Computed values

compound & space group & case & experimental value & method & remark & result \\
\hline
tetragonal Sr2MoMnO6 & P4/mmm & - & Sr2MoMnO6 ((NH4)3FeF6 type, Fm-3m): density = 5.516 g/cm³ (X-ray density) & DFT (LDA) & - & mass per unit volume 6.160 g/cm³; nearest-neighbor distance averaged over all atoms 2.047 angstrom; cell parameter a 3.872 angstrom; c-axis length 7.589 angstrom; average Mn-site bond length (6 nearest neighbors) 1.915 angstrom \\
trigonal In2GaPSb2 & P3m1 & - & - & PBEsol+D3(BJ) & - & ΔHf 0.0 eV per atom \\
GeSiO4 & Imm2 & - & - & TPSS & doubtful & mh* (harmonic average over directions) 2.232 m₀ \\
monoclinic In2GaAl3N6 & Cm & - & - & MACE-MPA-0 (machine-learned potential) & without LO-TO splitting & ω_max(Γ) 746 cm-1 \\
hexagonal Cs3Sb (caesium antimonide) & P63/mmc & - & - & DFT-PBEsol & - & volume per atom 49 Å³ per atom \\
cubic Ba2HfZrO6 & Fm-3m & +0.5% equibiaxial strain in (001) & - & PET-OMat-S (machine-learned potential) & - & volume per atom 15 Å³ per atom \\
MnBi & P63/mmc & at 1.5 GPa & MnBi (NiAs type, P63/mmc) at ambient pressure: saturation moment per atom = 1.9 μB & DFT-PBEsol & - & total magnetic moment per atom 1.7 μB/atom \\
rhombohedral LaBiSc2O6 & R32 & pressure: 7.5 GPa & - & CHGNet 0.3.0 (machine-learned potential) & - & volume per atom 13 Å³ per atom \\
monoclinic LaYNb2O8 & C2 & [100]–[010] shear strain: +4.5% & - & DFT-PBEsol & - & mh* (harmonic average over directions) 1.808 m₀; strain energy per atom 4.324 meV/atom; shear stress 2.369 GPa \\
tetragonal SrPbTi2O6 & P4/mmm & -3% equibiaxial strain in (001) & - & DFT (r2SCAN) & - & strain energy per atom 28.43 meV/atom; mean in-plane stress (negative in compression) -13.02 GPa \\
Hf3TiO8 & I-42m & - & - & GW (G₀W₀@PBE) & - & calculated smallest valence-to-conduction band gap at the same k-point 5.491 eV \\
orthorhombic Mn3PtZn4 & Cmmm & ferromagnetic (100) sheets with alternating magnetization & - & DFT-PBEsol & - & density of states within about 0.4 eV of the Fermi energy 0.662 states/eV per atom; max. atomic spin moment ms 2.989 μ_B; E − EFM (FM-initialized reference) 37.93 meV per Mn atom \\
monoclinic Cd4TeSeS2 & Cm & - & - & revPBE & - & CBM effective mass 0.09 m₀ \\
rhombohedral InAlSeTe2 & R3m & lattice fixed to that of InSbSeTe2 & - & rVV10 & - & density of states within about 0.2 eV of the Fermi energy 0.293 states/eV per atom \\
tetragonal Na2V3O8 & P4bm & - & - & PBE+U & - & max. atomic spin moment ms 1.020 μ_B \\
cubic Sc3InN4 & Pm-3m & -2.4% (001) biaxial strain, out-of-plane dimension fixed & - & CHGNet 0.3.0+D3(BJ) (machine-learned potential) & - & strain energy per atom 17.36 meV/atom; mean in-plane stress (negative in compression) -10.94 GPa \\